Simulation summary

compound & case & theory & result \\
\hline
gaseous W(C20H30Si)H2 (C20H30Si has SMILES Cc1c(C)c(C)[c-]([Si](C)(C)[c-]2c(C)c(C)c(C)c2C)c1C) & from the crystal with space group P-1, 4 formula units per primitive cell & rev-vdW-DF2 & dipole moment 0.76 D; mean W-C bond length 2.297 Å \\
isolated neutral Sc–Mn atom pair & μ < 0 if Mn is δ−, lowest-energy electronic solution found & scalar-relativistic r²SCAN & dipole moment (1.1 Å apart) 0.46 D; dipole moment (1.2 Å apart) -0.09 D; dipole moment (1.3 Å apart) -3.35 D; dipole moment (1.4 Å apart) -3.20 D; dipole moment (1.5 Å apart) -3.06 D; dipole moment (1.6 Å apart) -3.04 D \\
gaseous InH3 & - & PBE0-D3(BJ) & dipole moment 0.00 D; HOMO energy -8.17 eV; computed HOMO-LUMO gap 6.27 eV; zero-point energy 43.5 kJ/mol; standard entropy at 298 K 229 J/(mol K); harmonic wavenumber of the strongest infrared band 1812 cm-1 \\
gaseous Rh(cyclo[CH2CH2CHCHCH2CHCHCH])(acac) & acac: acetylacetonate & ωB97X-D3(BJ) & dipole moment 0.64 D \\